First-principles data

With DFT-PBEsol, we obtain for ordered Mg0.5Zn0.5 [P63/mmc] a DOS within ~0.4 eV of EF of 0.320 states/eV per atom.
Calculations on HgSTe4 [Pmmn] with SCAN (remark: doubtful) yield a DOS within ~0.4 eV of EF of 0.481 states/eV per atom.
Calculations on TiCoSi [Pnma] with DFT (LDA) yield a DOS within ~0.4 eV of EF of 0.754 states/eV per atom.
Calculations on MoTiS3Se [P3m1] ((0001) biaxial strain, ε = -0.75%) with rev-vdW-DF2 yield a DOS within ~0.4 eV of EF of 0.299 states/eV per atom, an energy relative to the unstrained structure of 1.708 meV per atom and an average in-plane stress (tensile positive) of -1.679 GPa.
Calculations on Se2MoO9 [Cmmm] with DFT-r2SCAN (remark: doubtful) yield a DOS within ~0.4 eV of EF of 0.212 states/eV per atom.
Calculations on NaO [P63/mmc] with r²SCAN+rVV10 (remark: doubtful) yield a DOS within ~0.4 eV of EF of 1.734 states/eV per atom.
With DFT-PBEsol, we obtain for RuHf2Sr3O9 [P4/mmm] (constrained to the Sr3Ti2RuO9 lattice) a DOS within ~0.4 eV of EF of 0.239 states/eV per atom, a degree of spin polarisation around EF of 0.87 % and a max. atomic spin moment ms of 0.111 μ_B.
With DFT-PBE, we obtain for Ta3WSe2Te6 [P3m1] (remark: doubtful) a DOS within ~0.4 eV of EF of 0.610 states/eV per atom.
Calculations on PdS2 [Pbca] with PBE+D3(BJ) (remark: doubtful) yield a DOS within ~0.4 eV of EF of 0.203 states/eV per atom.
With DFT-PBE, we obtain for NbZrCN [P4/mmm] (P4/mmm ordered phase, 33% dissimilar pairs) a DOS within ~0.4 eV of EF of 0.382 states/eV per atom and a total energy with respect to the P4mm configuration with 17% unlike-atom pairs of -11.16 meV per atom.
With LAK, we obtain for Cr3O [P-31c] (+2.4% uniaxial deformation along [0001]) a DOS within ~0.4 eV of EF of 1.058 states/eV per atom.
Calculations on Zr3Si4C3Ge4 [R3m] with DFT-PBEsol yield a DOS within ~0.4 eV of EF of 0.442 states/eV per atom.
With DFT-PBE, we obtain for MoTaN2 [P-6] a DOS within ~0.4 eV of EF of 0.522 states/eV per atom.
Calculations on TaSiC2 [P3m1] with DFT-PBE yield a DOS within ~0.4 eV of EF of 0.312 states/eV per atom.
Calculations on HfTi4Se10 [P-3m1] (-1.2% biaxial strain in the (0001) plane) with PBE+D3(BJ) yield a DOS within ~0.4 eV of EF of 0.303 states/eV per atom, an energy relative to the unstrained structure of 2.959 meV per atom and an average in-plane stress (tensile positive) of -1.657 GPa.
With GFN1-xTB (tight binding), we obtain for VSi5C6 [P-4m2] (+1.5% uniaxial deformation along [001]) a DOS within ~0.4 eV of EF of 0.388 states/eV per atom, an energy relative to the unstrained structure of 1.459 meV per atom and a stress along the uniaxial loading direction (positive for tension) of 2.742 GPa.
Calculations on TiW2NbSe8 [P3m1] with PBE+D3(BJ) yield a DOS within ~0.4 eV of EF of 0.346 states/eV per atom.
With DFT-PBEsol, we obtain for PdPt3Fe12 [I4/mmm] (+2% uniaxial deformation along [001]) a DOS within ~0.4 eV of EF of 1.161 states/eV per atom, a degree of spin polarisation around EF of -34.29 %, a max. atomic spin moment ms of 2.655 μ_B, an energy relative to the unstrained structure of 0.852 meV per atom and a stress along the uniaxial loading direction (positive for tension) of 1.179 GPa.
With DFT (LDA), we obtain for Al8Mn4Hf [I4/mmm] a DOS within ~0.4 eV of EF of 0.702 states/eV per atom.
With DFT-PBEsol, we obtain for CoPt2Ni3Si6 [P4mm] (+0.5% biaxial strain in the (001) plane) a DOS within ~0.4 eV of EF of 0.298 states/eV per atom, an energy relative to the unstrained structure of 0.608 meV per atom and an average in-plane stress (tensile positive) of 1.621 GPa.
Calculations on Nb2C [Pnma] (-1.6% uniaxial deformation along [010]) with WC yield a DOS within ~0.4 eV of EF of 0.416 states/eV per atom.
With DFT-r2SCAN, we obtain for TiWO4 [Pmn21] (at a pressure of 4 GPa) a DOS within ~0.4 eV of EF of 0.400 states/eV per atom.
Calculations on MoTiSe4 [Pmma] with DFT (LDA) yield a DOS within ~0.4 eV of EF of 0.619 states/eV per atom.
With DFT-PBE, we obtain for ordered Sb2Te0.5Se0.5 [P-3m1] (remark: doubtful) a DOS within ~0.4 eV of EF of 0.439 states/eV per atom.
With DFT-PBEsol, we obtain for NiPt7Ge3Si5 [Pm] ((001) biaxial strain, ε = -1.2%) a DOS within ~0.4 eV of EF of 0.288 states/eV per atom, an energy relative to the unstrained structure of 3.640 meV per atom and an average in-plane stress (tensile positive) of -3.071 GPa.
With DFT-PBE, we obtain for TaC [P63mc] a DOS within ~0.4 eV of EF of 0.425 states/eV per atom, a Hill shear modulus of 62.25 GPa, a Young's modulus (Voigt–Reuss–Hill average) of 170.8 GPa, an elastic constant C11 of 305.3 GPa, an elastic constant C12 of 181.6 GPa and an elastic constant C13 of 190.9 GPa. Measurements on TaC (Fm-3m) find a shear modulus of 221 GPa and a Young's modulus of 560 GPa.
Calculations on Sn3CuAu2 [C2/m] ((100) biaxial strain, ε = -3.6%) with DFT-PBEsol yield a DOS within ~0.4 eV of EF of 0.359 states/eV per atom, an energy relative to the unstrained structure of 26.83 meV per atom and an average in-plane stress (tensile positive) of -5.816 GPa.
Calculations on V2HfC3 [C2/m] with DFT (LDA) yield a DOS within ~0.4 eV of EF of 0.473 states/eV per atom.
With PBE+SOC, we obtain for Ga3N2Sb [P3m1] (constrained to the Ga3N2As lattice) a DOS within ~0.4 eV of EF of 0.242 states/eV per atom.
With DFT (LDA), we obtain for Cu2Zn3O4Cl2 [I4/mmm] a DOS within ~0.4 eV of EF of 0.162 states/eV per atom.
Calculations on SnCu2Te3 [Cc] with DFT-PBE yield a DOS within ~0.4 eV of EF of 0.290 states/eV per atom.
With DFT (LDA), we obtain for Al10CoMo [R-3] a DOS within ~0.4 eV of EF of 0.457 states/eV per atom.